Simulation summary

PBEsol on HSE06 geometries run on 4H-SiC slab with SiO₂-covered polar surfaces, interstitial C (charge -1; spin moment 1 μB; 3.1 Å into the 4H-SiC from the interface at the Si face (0001) of 4H-SiC; nearest its centre are C at 0.0 Å, C at 1.4 Å and Si at 1.8 Å) in a stack (remark: atoms' shifts narrowly missed their lab check; one small model of the interface) finished: initial-state C 1s binding-energy shift caused by the defect (one atom 2.8 Å from the defect's centre, the higher in value of 2 sorts there) = -0.49 eV, initial-state Si 2p binding-energy shift caused by the defect (one atom 2.9 Å from the defect's centre) = -1.29 eV, initial-state Si 2p binding-energy shift caused by the defect (one atom 3.0 Å from the defect's centre) = -0.32 eV, initial-state C 1s binding-energy shift caused by the defect (one atom 3.0 Å from the defect's centre, the lower in value of 2 sorts there) = -0.30 eV, initial-state C 1s binding-energy shift caused by the defect (one atom 3.0 Å from the defect's centre, the higher in value of 2 sorts there) = -0.24 eV, initial-state Si 2p binding-energy shift caused by the defect (mean over 2 atoms 3.1 Å from the defect's centre) = -0.39 eV